DFT results

We ran GGA-PBE on Cd2ZnS2Se (space group Imm2, #44) (remark: without LO-TO splitting) and found that its highest Γ-point phonon frequency is 282 1/cm.
We ran DFT-LDA on Ga2AlP2Sb (space group Imm2) (remark: without LO-TO splitting) and found that its highest Γ-point phonon frequency is 414 1/cm.